{"compound": "Pd4CaSr2Sb3(001) surface", "space_group": "P-4m2", "system": "Pd-terminated, with Sr beneath", "method": "r²SCAN", "WF [eV]": 3.74}
{"compound": "AlNi9B8(001) surface", "space_group": "Cmcm", "system": "terminated by half a layer of Ni, with 2 B beneath", "method": "r²SCAN", "WF [eV]": 5.43}
{"compound": "RhIr5B4", "space_group": "C2/m", "system": "(20-1) surface, ending in IrB over Ir", "method": "r²SCAN", "WF [eV]": 5.18}
{"compound": "InCo2Tb(100) surface", "space_group": "Pmma", "system": "TbCoIn-terminated, with Co beneath", "method": "r²SCAN", "WF [eV]": 3.69}
{"compound": "Ga2NiLa5(010) surface", "space_group": "Pbam", "system": "terminated by half a layer of LaNi, with La beneath", "method": "r²SCAN", "WF [eV]": 2.80}
{"compound": "Pd2YSi2(101) surface", "space_group": "I4/mmm", "system": "terminated by half a layer of Y, with Pd beneath", "method": "r²SCAN", "WF [eV]": 3.44}
{"compound": "GaCoFeTa(111) surface", "space_group": "F-43m", "system": "terminated by half a layer of Fe, with Ga beneath", "method": "r²SCAN", "WF [eV]": 3.92}
{"compound": "RuHfGe(10-10) surface", "space_group": "P-62m", "system": "Hf-terminated, with Ge beneath", "method": "r²SCAN", "WF [eV]": 4.15}